First-principles data

* Al substituting for Mo at the coincidence interface of tetragonal MoSi2(110) with Ti-terminated TiN(111), one solute atom per 0.71 nm², matched at 4:9 surface cells, rotated by 0.1°, TiN strained by 0.9% and 0.6%: r2SCAN meta-GGA (remark: not checked against measurements; an idealized interface, with no sites tried inside the TiN; the conductor would break within itself first) E_seg,FS (substitutional site in bulk MoSi2, solute on the MoSi2 fracture surface, negative if favourable) -3.14 eV
* Mg_Mo at the (112)[1-10] symmetric tilt grain boundary in C11b MoSi2, one solute atom per 0.82 nm²: r2SCAN meta-GGA (remark: not checked against measurements) ΔE_seg,surf vs substitutional site in bulk MoSi2, most stable site on either fracture surface, negative if bound -2.95 eV